PdInBi3 (C2/m, #12) by r2SCAN+rVV10 -> Bader partial charge averaged over Pd sites -0.63 e, Bader partial charge averaged over In sites 0.35 e, Bader partial charge averaged over Bi sites 0.09 e
Sc4Co3Cu (P4/mmm) by r2SCAN meta-GGA -> Bader partial charge averaged over Sc sites 1.44 e, Bader partial charge averaged over Co sites -1.48 e, Bader partial charge averaged over Cu sites -1.32 e
Pd2ZrIn (P63/mmc) by r2SCAN meta-GGA -> Bader partial charge averaged over Pd sites -1.05 e, Bader partial charge averaged over Zr sites 1.73 e, Bader partial charge averaged over In sites 0.36 e
Ca2FeAsO6 (P4mm, #99) by r2SCAN+U -> Bader partial charge averaged over Ca sites 1.62 e, Bader partial charge averaged over Fe sites 1.88 e, Bader partial charge averaged over As sites 2.85 e, Bader partial charge averaged over O sites -1.33 e
Ni5Zn4Al (P4/mmm, #123) by r2SCAN meta-GGA -> Bader partial charge averaged over Ni sites -0.58 e, Bader partial charge averaged over Zn sites 0.23 e, Bader partial charge averaged over Al sites 1.95 e
MgMn2O(PO4)2 (Pnma, #62) by r2SCAN+U -> Bader partial charge averaged over Mg sites 1.80 e, Bader partial charge averaged over Mn sites 1.91 e, Bader partial charge averaged over P sites 3.88 e, Bader partial charge averaged over O sites -1.49 e
Rb2GaTiBr6 (P2_1/c, #14) by r2SCAN+U+rVV10 -> Bader partial charge averaged over Rb sites 0.86 e, Bader partial charge averaged over Ga sites 0.71 e, Bader partial charge averaged over Ti sites 1.80 e, Bader partial charge averaged over Br sites -0.70 e
Fe5Al2 (R-3m, #166) by r2SCAN meta-GGA -> Bader partial charge averaged over Fe sites -0.54 e, Bader partial charge averaged over Al sites 1.34 e
Sr2YbAsCl3 (P4/mmm, #123) by r2SCAN+rVV10 -> Bader partial charge averaged over Sr sites 1.51 e, Bader partial charge averaged over Yb sites 1.51 e, Bader partial charge averaged over As sites -1.98 e, Bader partial charge averaged over Cl sites -0.85 e
LaAgSn2Se4 (P2/m, #10) by r2SCAN+rVV10 -> Bader partial charge averaged over Ag sites 0.37 e, Bader partial charge averaged over La sites 1.80 e, Bader partial charge averaged over Sn sites 0.95 e, Bader partial charge averaged over Se sites -1.02 e
Sc9Te2 (Cmc21) by r2SCAN meta-GGA -> Bader partial charge averaged over Sc sites 0.45 e, Bader partial charge averaged over Te sites -1.84 e
Lu2Mo2C3 (C2/m, #12) by r2SCAN meta-GGA -> Bader partial charge averaged over Lu sites 1.69 e, Bader partial charge averaged over Mo sites 0.90 e, Bader partial charge averaged over C sites -1.73 e
La4Sn2P (C2/m) by r2SCAN meta-GGA -> Bader partial charge averaged over La sites 1.27 e, Bader partial charge averaged over Sn sites -1.59 e, Bader partial charge averaged over P sites -1.90 e
Tl3ThCl7 (Cm) by r2SCAN+rVV10 -> Bader partial charge averaged over Tl sites 0.76 e, Bader partial charge averaged over Th sites 2.62 e, Bader partial charge averaged over Cl sites -0.70 e
CsWCl6 (C2/c, #15) by r2SCAN+U+rVV10 -> Bader partial charge averaged over Cs sites 0.89 e, Bader partial charge averaged over W sites 2.39 e, Bader partial charge averaged over Cl sites -0.55 e
Fe3Ni3Pd2 (Pmmm, #47) by r2SCAN meta-GGA -> Bader partial charge averaged over Fe sites 0.51 e, Bader partial charge averaged over Ni sites -0.08 e, Bader partial charge averaged over Pd sites -0.66 e
CuGaSeS (Cc, #9) by r2SCAN meta-GGA -> Bader partial charge averaged over Cu sites 0.48 e, Bader partial charge averaged over Ga sites 1.18 e, Bader partial charge averaged over Se sites -0.75 e, Bader partial charge averaged over S sites -0.91 e
BaAgSF (P4/nmm, #129) by r2SCAN meta-GGA -> Bader partial charge averaged over Ag sites 0.31 e, Bader partial charge averaged over Ba sites 1.60 e, Bader partial charge averaged over S sites -1.06 e, Bader partial charge averaged over F sites -0.85 e
Zn2(O2)F4 (Cm, #8) by r2SCAN+rVV10 -> Bader partial charge averaged over Zn sites 1.51 e, Bader partial charge averaged over O sites 0.00 e, Bader partial charge averaged over F sites -0.75 e
Cs2CeCl4F2 (C2/m, #12) by r2SCAN+rVV10 -> Bader partial charge averaged over Cs sites 0.89 e, Bader partial charge averaged over Ce sites 2.37 e, Bader partial charge averaged over Cl sites -0.69 e, Bader partial charge averaged over F sites -0.70 e
(N2H5)4(P4O12) (P-1, #2) by r2SCAN+rVV10 -> Bader partial charge averaged over P sites 3.85 e, Bader partial charge averaged over O sites -1.56 e, Bader partial charge averaged over N sites -0.80 e, Bader partial charge averaged over H sites 0.48 e
Mg8PtAg2 (C2/m, #12) by r2SCAN meta-GGA -> Bader partial charge averaged over Mg sites 1.43 e, Bader partial charge averaged over Pt sites -4.66 e, Bader partial charge averaged over Ag sites -3.38 e
SrNi2GeP (I4mm, #107) by r2SCAN meta-GGA -> Bader partial charge averaged over Sr sites 1.39 e, Bader partial charge averaged over Ni sites -0.11 e, Bader partial charge averaged over Ge sites -0.35 e, Bader partial charge averaged over P sites -0.81 e
SrMg9Ir2 (I4_1/amd, #141) by r2SCAN meta-GGA -> Bader partial charge averaged over Sr sites 1.33 e, Bader partial charge averaged over Mg sites 1.08 e, Bader partial charge averaged over Ir sites -5.55 e
Mn7Ru6 (C2, #5) by r2SCAN meta-GGA -> Bader partial charge averaged over Mn sites 0.34 e, Bader partial charge averaged over Ru sites -0.40 e
Co7Ir3 (C2/m, #12) by r2SCAN meta-GGA -> Bader partial charge averaged over Co sites 0.32 e, Bader partial charge averaged over Ir sites -0.74 e
TiRhZnIn (F-43m, #216) by r2SCAN meta-GGA -> Bader partial charge averaged over Ti sites 1.34 e, Bader partial charge averaged over Rh sites -1.40 e, Bader partial charge averaged over Zn sites -0.14 e, Bader partial charge averaged over In sites 0.20 e
NbCuZnGa (Pmmm, #47) by r2SCAN meta-GGA -> Bader partial charge averaged over Nb sites 0.89 e, Bader partial charge averaged over Cu sites -0.40 e, Bader partial charge averaged over Zn sites -0.16 e, Bader partial charge averaged over Ga sites -0.33 e
Ba3Ge2Bi3 (C2/m, #12) by r2SCAN+rVV10 -> Bader partial charge averaged over Ba sites 1.25 e, Bader partial charge averaged over Ge sites -0.62 e, Bader partial charge averaged over Bi sites -0.84 e
Ba4Zn3 (R-3m, #166) by r2SCAN meta-GGA -> Bader partial charge averaged over Ba sites 0.97 e, Bader partial charge averaged over Zn sites -1.30 e
Cu8Al2Ge (C2/m, #12) by r2SCAN meta-GGA -> Bader partial charge averaged over Cu sites -0.37 e, Bader partial charge averaged over Al sites 1.53 e, Bader partial charge averaged over Ge sites -0.12 e
CaMnO3 (P6_322, #182) by r2SCAN+U -> Bader partial charge averaged over Ca sites 1.63 e, Bader partial charge averaged over Mn sites 1.94 e, Bader partial charge averaged over O sites -1.19 e